Sn3Ti2S5Se5 (space group Cm, no. 8), under biaxial strain of +3% in the (001) plane by PET-OMat-S+D3(BJ) (machine-learned potential) → E(ε) − E(0) 13.99 meV per atom, average in-plane stress (σxx + σyy)/2 (tensile > 0) 3.274 GPa
Zn8Pd (space group I4/mmm, no. 139) by LDA (remark: doubtful: it includes the strain energy of another functional's geometry) → enthalpy of formation -0.12 eV per atom
Pt5Ir4 (space group I4/mmm, no. 139), in the unit cell of Co4Pt5 by r2SCAN → density of states N(E) averaged over approximately EF ± 0.2 eV 1.200 states/eV per atom
Zn3HgSe4 (space group I-42m, no. 121) by WC → calculated E_gap 0.55 eV
FeRe5 (space group Cmmm, no. 65), in the unit cell of Mn5Fe by r2SCAN → calculated E_gap 0.00 eV
Cu2NiTi (space group P2_1/m, no. 11), +1% equibiaxial strain in (001), other strain components zero by PBEsol → density of states N(E) averaged over approximately EF ± 0.2 eV 0.687 states/eV per atom, E(ε) − E(0) 2.905 meV per atom, average in-plane stress (σxx + σyy)/2 (tensile > 0) 3.706 GPa
IrFe3 (space group P4/mmm, no. 123) by PBEsol → B0 226 GPa
Cu4PtCo2 (space group P1, no. 1) by MACE-MPA-0 (machine-learned potential) → enthalpy of formation 0.04 eV per atom
MnB4 (space group Pnnm), +1% biaxial strain in the (100) plane by PBEsol+DMFT → highest long-lived on-site d-electron moment in the paramagnetic (PM) phase 0.472 Bohr magnetons, maximum instantaneous local moment of a d shell 1.799 Bohr magnetons, quasiparticle mass enhancement 1/Z 1.967
Pd8Pt4TiZr3 (space group I4/mmm, no. 139) by LDA → density of states N(E) averaged over approximately EF ± 0.4 eV 0.567 states/eV per atom
Ru2ZnGa (space group I4/mmm) by PBEsol → average volume per atom 13.8 Å³ per atom
Sc2SbTe (space group R-3m, no. 166) by GAM → softest optical mode frequency at q = 0 (negative if unstable) 98.63 1/cm
CdAlHg6Ca8 (space group Cmmm, no. 65) by PBEsol → enthalpy of formation -0.54 eV per atom
Au2AgCu2Ga2 (space group C2/m) by r2SCAN → average volume per atom 15.2 Å³ per atom
C2Cl16Si6 (space group P-1), at 1.5 GPa by rVV10 (remark: doubtful) → harmonic mean of the directional hole effective masses 2.902 m₀
low-temperature monoclinic BiBaO3 (space group P2_1/c, no. 14), under biaxial strain of +2% in the (001) plane by r2SCAN → unit-cell edge length a 6.326 angstrom, b lattice parameter 6.285 angstrom, lattice parameter c 10.65 angstrom, volumetric mass density 7.673 g/cm³, mean nearest-neighbour (NN) spacing 2.275 angstrom, min. Bi–1NN distance 2.119 angstrom; vs measured: unstrained BiBaO3 (orthorhombic): density 7.88 g/cm³